{"formula": "W", "sg": "Im-3m", "case": "substitutional Hf on the W site at the 1/2⟨111⟩ 71° mixed dislocation, b = 1/2⟨111⟩, line direction ⟨111⟩, slip plane (110), defect spacing of 8.2 Å along the line", "xc": "PBEsol", "distance from Hf to its nearest atom (at the core) [Å]": 2.76, "Löwdin charge of Hf (at the core) [e]": -0.04, "distance of its best site from the core's centre [Å]": 2.4, "excess Voronoi volume of its best site in the clean core [%]": 13.0}